{"formula": "F⁻ + RhOF dissociation channel of isolated RhOF2⁻", "xc": "ωB97M-V//ωB97X-D3(BJ)", "remark": "not checked against measurements", "energy change on dissociation at 0 K [eV]": 3.10}
{"formula": "pseudomorphic Ti on Ta(110)", "case": "3 monolayers", "xc": "r2SCAN+rVV10", "work function [eV]": 4.07, "shortest distance between the first layer and substrate Ta atoms [Å]": 2.80, "magnitude of the topmost atomic layer's Hirshfeld magnetic moment per atom (spin only) [μ_B]": 1.27, "surface-layer d-band centre with respect to the Fermi level [eV]": 1.30}